V_Y⁰ (site 1 of 2) in Y2H2ClI3 (P3m1) (32-atom supercell) was studied in HSE06+D3(BJ) (remark: doubtful), where its net magnetic moment of the simulation cell (spin only) equals 1 Bohr magnetons. Within DFT-HSE06, NbVMn2 (P4/mmm) is found to have a N(E) within ~0.4 eV of E_F of 0.239 states/eV per atom. Within DFT-r2SCAN, the CaAg4P2(001) surface (P42/mnm) (6.1 Å thick layer) is found to have an average nearest-neighbor distance of 2.537 Å, a film thickness measured between the outermost atomic centers of 4.645 Å and a smallest interatomic separation of 2.459 Å. Ca2AlGa3B4O14 (R3) was studied in DFT-r2SCAN, where its density ρ equals 2.964 g/cm3, its average nearest-neighbor distance equals 1.545 Å, its a equals 4.873 Å, its unit cell dimension c equals 47.70 Å, its average distance d_avg from Al to the 4 nearest atoms equals 1.754 Å and its average distance d_avg from Ga to the 4 nearest atoms equals 1.838 Å. Within DFT-HSE06, the (100) surface of URu2Si2 (I4/mmm) (8.2 Å film) (remark: not the ground state) is found to have a N(E) within ~0.2 eV of E_F of 0.386 states/eV per atom, a spin polarisation in the vicinity of the Fermi level of 3.46 % and a maximum site-projected spin moment of 2.396 Bohr magnetons. A (100) film of Mg4Pt2Ga3 (about 14 Å thick (on the ordered crystal's own axes), with In for the outermost Mg) was studied in rVV10, where its computed E_gap equals 0.0 eV. B_V⁰ in TaVB3 (Cmcm) (50-atom supercell) was studied in DFT-r2SCAN, where its average outward breathing displacement of the defect's nearest neighbours equals 0.024 Å and its maximum host-atom displacement Δr_max equals 0.189 Å. Hf4NiGe (I422) was studied in PET-OMat-S (machine-learned potential), where its mean atomic volume equals 19 A^3/atom. Within DFT-HSE06, Bi_Pb in AgPb2ClBr4 (C2/m) (1-in-6 replacement) (remark: doubtful: it includes the strain energy of another functional's geometry) is found to have an energy of substitution of 1.5 eV. Within DFT-HSE06, Hf2Pt2GaBi (I-42d) is found to have a directional harmonic mean hole mass ⟨1/m_h*⟩⁻¹ of 0.376 mₑ. the Pt5Pd3(110) surface (P4/mmm) (3.9 Å thick layer) was studied in optB88-vdW (remark: doubtful: it includes the strain energy of another functional's geometry), where its E_surf equals 2.0 J/m². Au substituting for Fe in Fe2Al3Si (Fd-3m) (1 in 8) was studied in SCAN (remark: doubtful: the cells may be in different spin or electronic states, so their differences needn't come from the stated change), where its N(E) within ~0.4 eV of E_F equals 0.455 states/eV per atom and its net magnetic moment of the simulation cell (spin only) equals 3.29 Bohr magnetons. the Ru4AuAl5(110) surface (P4/mmm) (8.6 Å thick layer) was studied in MACE-MPA-0 (machine-learned potential), where its E_surf equals 1.9 J/m². Li_i⁰ in BeCdSe2 (I-42d) (32-atom cell, chemical potentials of the pure elements) was studied in WC (remark: doubtful: it includes the strain energy of another functional's geometry), where its E_form equals 0.6 eV. LiAg2Cl3 (I4/mmm) was studied in DFT-PBEsol, where its a equals 3.800 Å, its unit cell dimension c equals 16.12 Å, its density ρ equals 4.694 g/cm3, its average nearest-neighbor distance equals 2.650 Å and its average distance d_avg from Li to the 6 nearest atoms equals 2.662 Å. Within DFT-HSE06, the BaCu2Al(11-20) surface (R-3m) (12.8 Å thick layer) is found to have a computed E_gap of 0.0 eV.